Computed values

Q: What does TPSS give for a two-dimensional (2D) nanosheet of ordered WS$_{1.5}$Se$_{0.5}$ (strained +3% along both in-plane axes)?
A: The calculated band gap is 1.28 eV.

Task: estimate the PBE result for AuCuSnBi (P2/m).
Answer: shortest distance from Au to its first shell of neighbours 2.676 Å and longest distance from Au to its first shell of neighbours 2.964 Å

Task: estimate the PBE result for a two-dimensional (2D) nanosheet of GaN (gallium nitride).
Answer: lowest optical phonon at the zone centre (negative if imaginary) 284.2 cm⁻¹

Q: What does SevenNet-0+D3(BJ) (machine-learned potential) give for ordered Ge$_{0.5}$Si$_{0.5}$O$_{2}$ (I4$_{1}$md, no. 109)?
A: The volume is 8.7 Å³ per atom.

Task: estimate the PBEsol result for ordered Ba$_{0.5}$Ca$_{0.5}$H$_{2}$ (Pmn2$_{1}$, no. 31).
Answer: bulk modulus 37 GPa

Q: What does LDA give for willemite-II Si3N4 (I-43d) (+3.38% shear strain between [001] and [110]) (remark: doubtful)?
A: The mean electron mass is 0.63 electron masses.
Measurements on Si3N4 (amorphous) find an electron mass of 0.5 m_e (film, approximate value).

Q: What does PBE give for C$_{5}$Ta$_{4}$Zr (R-3m, no. 166) ((0001)-plane biaxial strain: -1%)?
A: The calculated band gap is 0.00 eV.

Task: estimate the MACE-MPA-0 (machine-learned potential) result for HgSSe$_{2}$Zn$_{2}$ (Imm2, no. 44).
Answer: volume 24.7 Å³ per atom

Task: estimate the PBE+D3(BJ) result for Br$_{2}$CuLi (P-4m2, no. 115).
Answer: lattice constant a 4.127 Å, lattice constant c 5.140 Å, density 4.368 g/cm³, mean distance to the nearest neighbour 2.483 Å, shortest distance from Li to its first shell of neighbours 2.483 Å and longest distance from Li to its first shell of neighbours 2.483 Å

Q: What does PBE+U give for Ba3Co2Si4O14 (C2)?
A: The net moment is 0.26 μB per atom.

Task: estimate the PBEsol result for Co5Ni3Ge4 (Pmm2).
Answer: net moment 0.07 μB per atom

Q: What does LDA give for Ba2ZrMoO6 (Fm-3m) (-1.2% uniaxial strain along [111])?
A: The density of states within about 0.2 eV of the Fermi level is 0.375 states/eV per atom, the energy relative to the unstrained cell is 1.357 meV/atom and the uniaxial stress, positive in tension is -2.783 GPa.

Task: estimate the PBEsol result for GeSb2Se4 (I-4m2) (at 6 GPa).
Answer: lattice constant a 5.504 Å, lattice constant c 10.77 Å, density 6.434 g/cm³, mean distance to the nearest neighbour 2.702 Å, shortest distance from Ge to its first shell of neighbours 2.633 Å and longest distance from Ge to its first shell of neighbours 2.755 Å

Task: estimate the PBE result for Cu3VSe2S2 (Cmm2).
Answer: volume 21.2 Å³ per atom

Q: What does PBE+D3(BJ) give for 14H-silicon carbide ((0001)-plane biaxial strain: -1.6%)?
A: The mean electron mass is 0.49 electron masses.
As measured, unstrained SiC (phase not stated) has an electron mass of 0.6 m_e (mean value).

Task: estimate the PET-OMat-S (machine-learned potential) result for AlBN$_{3}$Sc (P3m1, no. 156).
Answer: energy of formation -0.98 eV per atom

Task: estimate the PBE result for CoNi$_{3}$O$_{4}$ (Cmmm, no. 65).
Answer: spin polarisation near the Fermi level -33.42 % and largest spin moment on one atom 2.476 μB

Task: estimate the r²SCAN+rVV10 result for GeS$_{4}$Sb$_{2}$ (R-3m, no. 166).
Answer: density of states within about 0.2 eV of the Fermi level 0.370 states/eV per atom

Task: estimate the PBE+D3(BJ) result for CdSe (P63/mmc).
Answer: calculated band gap 0.00 eV
In experiments on CdSe (P63mc), the band gap is 1.7 eV (bulk).

Q: What does optB86b-vdW give for Sc6InN7 (R-3m) (remark: doubtful: it includes the strain energy of another functional's geometry)?
A: The energy of formation is -1.82 eV per atom.

Q: What does PBE give for Co$_{3}$NiSi$_{8}$ (I4/mmm, no. 139) (under uniaxial strain of +0.75% in the [110] direction)?
A: The lattice constant a is 5.388 Å, the lattice constant c is 10.70 Å, the density is 4.919 g/cm³, the mean distance to the nearest neighbour is 2.321 Å, the shortest distance from Co to its first shell of neighbours is 2.318 Å and the longest distance from Co to its first shell of neighbours is 2.324 Å.

Task: estimate the PBE+D3(BJ) result for As$_{2}$Ga$_{2}$InP (P3m1, no. 156).
Answer: volume 23.8 Å³ per atom

Q: What does Stillinger-Weber (force field) give for zinc blende ZnSe (F-43m, no. 216) (+3% (111) biaxial strain, out-of-plane dimension fixed)?
A: The energy relative to the unstrained cell is 19.44 meV/atom and the mean in-plane stress, positive in tension is 4.517 GPa.

Task: estimate the PBEsol result for KPb2PCl2 (P-6m2) (at 6 GPa).
Answer: lowest optical phonon at the zone centre (negative if imaginary) 55.35 cm⁻¹

Q: What does rev-vdW-DF2 give for ordered TlCl$_{0.5}$I$_{0.5}$ (Amm2, no. 38) ((001)-plane biaxial strain: -2.4%)?
A: The lattice constant a is 4.901 Å, the lattice constant b is 4.417 Å, the lattice constant c is 12.63 Å, the density is 6.936 g/cm³, the mean distance to the nearest neighbour is 3.156 Å and the shortest distance from I to its first shell of neighbours is 3.263 Å.

Q: What does PBEsol give for L10 PdFe (P4/mmm)?
A: The lowest optical phonon at the zone centre (negative if imaginary) is 175.2 cm⁻¹.

Task: estimate the LDA result for BaO$_{6}$SrZr$_{2}$ (Pmm2, no. 25).
Answer: lattice constant a 4.125 Å, lattice constant b 8.240 Å, lattice constant c 4.145 Å, density 5.933 g/cm³ and mean distance to the nearest neighbour 2.192 Å

Task: estimate the LAK result for NbSTaTe$_{3}$ (P3m1, no. 156).
Answer: calculated band gap 0.00 eV

Q: What does PET-MAD-S 1.6 (machine-learned potential) give for MoPt$_{9}$ (P-6m2, no. 187) (remark: without LO-TO splitting)?
A: The top optical phonon is 240 cm⁻¹.

Q: What does PBE give for O$_{5}$TiW (Pmn2$_{1}$, no. 31) ((010)-plane biaxial strain: +1%)?
A: The energy relative to the unstrained cell is 3.008 meV/atom and the mean in-plane stress, positive in tension is 3.539 GPa.

Task: estimate the LDA result for P$_{4}$TlY$_{3}$Zn (P-43m, no. 215).
Answer: mean electron mass 0.59 electron masses

Q: What does PBEsol give for Al$_{4}$IrNiRh$_{2}$ (Pmm2, no. 25)?
A: The energy of formation is -0.93 eV per atom.